First-principles data

Calculations on gas-phase ligand exchange between Ta(CH3)3Cl2 and AlH3 to form TaH(CH3)3Cl and AlH2Cl with collision-limit rate theory on ωB97M-V//ωB97X-D3(BJ) (remark: not checked against measurements; no saddle was found, and the real rate may be far lower) yield an upper bound on log10(reaction probability per collision) at 100 °C (high-pressure limit) of -1.2, an upper bound on log10(reaction probability per collision) at 200 °C (high-pressure limit) of -0.7, an upper bound on log10(reaction probability per collision) at 300 °C (high-pressure limit) of -0.4 and an upper bound on log10(reaction probability per collision) at 400 °C (high-pressure limit) of -0.2.
With PBE0-D3(BJ) on r2SCAN+rVV10 geometries, we obtain for the reaction Si-O + H2O → Si-OH + H-O of one molecule with one Si-O bond in Zn2SiO4 (amorphous) (at one 1.6 Å bond picked for a low transition state, with the attacked Si bonded to 4 O, and the leaving O to 1 Si and 1 Zn at an angle of 109° to the bond) (remark: not checked against measurements; a learned potential made the glass; other bonds change too; the search is unsure in glasses with a metal) a relative energy ΔE of the reactant complex (free gas + empty glass = 0) of -1.05 eV.
With DFT-r2SCAN, we obtain for an O atom (of a hydroxyl; neighbours Zn at 1.93 Å (which has 4 O), Zn at 2.04 Å (4 O), In at 2.23 Å (6 O); H at 0.999 Å; 1.0 Å from the defect) at interstitial H (charge -1; as a hydroxyl; nearest metals Ga at 2.3 Å, Zn at 2.5 Å, Zn at 2.6 Å, In at 3.0 Å and Zn at 3.1 Å) in amorphous InGaZnO4 (cooled at 3 K/ps) (remark: not checked against measurements; a learned potential made the glass; it may ionize in a larger cell; metals trap two of the electrons, and in HSE06 such forms are almost never as stable as charge +1; without the cell's charged background, about 0.2 eV higher per unit of positive charge; with the core hole its sign may differ) an O 1s BE shift (initial state only) vs. mean O BE of the defect-free film of 0.23 eV and an O 1s binding energy shift in the initial-state approximation, relative to the same atom without the defect of 1.14 eV.
Calculations on gaseous Nb(SiH3)F4 (name: tetrafluoro(silyl)niobium) with ωB97X-D3(BJ) yield a distance between the niobium and silicon atoms of 2.607 Å, a shortest Nb–F bond length (central atom to ligand) of 1.842 Å, a largest Nb–F separation between centre and ligand of 1.870 Å, a θ_min(F–Nb–F) of 93 deg, a ∠(F–Nb–F)_max of 163 deg and a smallest ∠(F–Nb–Si) of 79 deg.
With r2SCAN-D4//ωB97X-D3(BJ), we obtain for the gas-phase dissociative ionization e⁻ + Mo(cod)(CO)3 → Mo(CO)3⁺ + cod + 2 e⁻ (cod: 1,5-cyclooctadiene) (remark: not checked against measurements) a thermochemical threshold at 0 K of 10.60 eV.
Calculations on gaseous MoO2ClI (name: chloroiododioxomolybdenum) with CCSD(T)//ωB97X-D3(BJ) (remark: not checked against measurements; probably a little low, as the bonds to iodine come out too short) yield a VEA of 2.02 eV and a first VDE of the corresponding monoanion of 2.96 eV.
With transition-state theory on r2SCAN+rVV10, we obtain for the reaction O-H* + Mo(NtBu)2(NMe2)2 → O-Mo(NtBu)2(NMe2)* + HNMe2 (Mo(NtBu)2(NMe2)2 = bis(tert-butylimido)bis(dimethylamido)molybdenum) at a full inhibitor layer of acetylacetone (enol) (bound by Hacac + OH* → C5H7O2* + H2O; 3.6 per nm²) on amorphous Al2O3 with 7.2 OH/nm² (1.11 nm² cell, gas at 10 Pa) (remark: not checked against measurements; a surface atom is drawn up, over an unknown barrier; an unconfirmed saddle; one patch of a glass that a learned potential made; the slab has a lower form; with estimated vibrations) a log10(k_−1/s⁻¹) for the reverse step at 250 °C of 9.7 and a log10 of the reactive sticking coefficient at 250 °C of -17.6.
Calculations on interstitial helium at an intrinsic stacking fault on the (111) plane of GaAs in F-43m (charge 0) with PBEsol on rescaled r2SCAN geometries (VASP) (remark: not checked against measurements) yield a segregation energy at the lowest-energy site in the fault (negative = bound) of -0.171 eV.